First-principles data

* HfPd$_{6}$Zn$_{5}$(010) surface in Cmmm, 6.0 Å thick film: rev-vdW-DF2 density of states within about 0.2 eV of the Fermi level 0.624 states/eV per atom
* Zr$_{2}$TiIr$_{2}$In$_{3}$ in Amm2: r2SCAN+SOC density of states within about 0.2 eV of the Fermi level 0.327 states/eV per atom
* HfPtZn(100) surface in Cmcm, 6.5 Å thick film: PBEsol (remark: doubtful) density of states within about 0.2 eV of the Fermi level 0.645 states/eV per atom
* NbPtSi(001) surface in Pnma, 3.7 Å thick film: r2SCAN density of states within about 0.2 eV of the Fermi level 0.668 states/eV per atom